Task: estimate the DFT (r2SCAN) result for V3Co6Zn2Ga (Immm, No. 71).
Answer: magnetic moment 0.34 μB per atom

Q: What does AM05 give for VCuAu2 (I-4m2, No. 119) (remark: not the ground state)?
A: The magnetic moment is 0.51 μB per atom.

Task: estimate the r2SCAN+SOC result for YCoSi (P4/nmm, No. 129).
Answer: magnetic moment 0.08 μB per atom

Q: What does AM05 give for Cr5Pt (Cmmm, No. 65) (remark: doubtful)?
A: The magnetic moment is 0.52 μB per atom.

Q: What does MS-B86bl give for L12 TiCo3 (Pm-3m) (+1.2% biaxial strain in the (110) plane) (remark: doubtful)?
A: The magnetic moment is 0.71 μB per atom.

Q: What does DFT (PBEsol) give for Fe2Ni2Ga (R-3m)?
A: The magnetic moment is 1.13 μB per atom.

Q: What does DFT-LDA give for Sr2MnO2Cl2 (I4/mmm) (-1.6% uniaxial strain along [001])?
A: The magnetic moment is 0.63 μB per atom.

Q: What does hybrid DFT (HSE06) give for Co2Ge (Fm-3m) (remark: doubtful)?
A: The magnetic moment is 0.40 μB per atom.